First-principles data

When a cobalt substitutional on silicon in zinc-blende GeSi (ordered structure, neutral charge state with 1 unpaired electron, defect concentration 1×10²⁰ cm⁻³) is calculated with r2SCAN + T-matrix and Boltzmann transport (remark: this method missed its lab check; leaves out scattering by the defect's spin or reorientation; rough, as its electronic state depends on the k-points; the real, disordered material conducts heat much less well), the phonon thermal conductivity at 300 K with the defect's mass mismatch but unchanged force constants is 104 W/m-K and the κL (300 K, defect IFC perturbation only) is 32.2 W/m-K.

When H₂O₂* → 2 OH* on Cl-precovered Ir(111) (7.8 Cl/nm²) (1.03 nm² of surface per periodic cell) is calculated with r2SCAN+rVV10//rev-vdW-DF2 (remark: the same calculation in rev-vdW-DF2 missed its lab check on clean surfaces' barriers; the layer rearranges into a higher form than its reference, and a lower one may exist; the saddle has no imaginary mode on a rigid slab; the search may have missed a lower arrangement of the layer; the saddle is mainly another motion than the bond's breaking), the activation energy from the adsorbed reactant is 0.21 eV and the reverse activation barrier from the separately adsorbed products is 2.12 eV.